DFT results

Task: estimate the ωB97X-D3(BJ) result for gaseous BBrI⁻ (singlet, anion of: bromoiodoboron).
Answer: mode 1 harmonic frequency (3 modes sorted low to high) 117 cm^-1, mode 2 harmonic frequency (3 modes sorted low to high) 361 cm^-1 and mode 3 harmonic frequency (3 modes sorted low to high) 471 cm^-1

Task: estimate the HSE06 hybrid DFT result for Pca2₁ HfO2 with 6.25% Nd on cation sites, compensated by vacancies on 1.56% of O sites (σ = 0, Hf30Nd2O63 SQS (one configuration), monodomain, direction 1 = longest axis, direction 3 = +P defined from the fluorite structure) (remark: not checked against measurements).
Answer: piezoelectric tensor component e33 -1.37 C/m2, piezoelectric tensor component e31 -1.84 C/m2, piezoelectric tensor component e32 -1.46 C/m2, piezoelectric tensor component e15 -0.35 C/m2 and piezoelectric tensor component e24 0.49 C/m2